Computed values

According to CCSD(T) with measured sublimation enthalpies, the reaction MoH2(EtCp)2(g) + 4 H2(g) → Mo(s) + 7 C2H4(g) has a ΔH_rxn(298 K) of 2.12 eV.

According to ωB97M-V with measured sublimation enthalpies, the reaction RuCp2(g) + CH3CH2OH(g) → Ru(s) + 2 CpH(g) + CH3CHO(g) (remark: this method missed its lab check) has a ΔH_rxn(298 K) of 0.87 eV.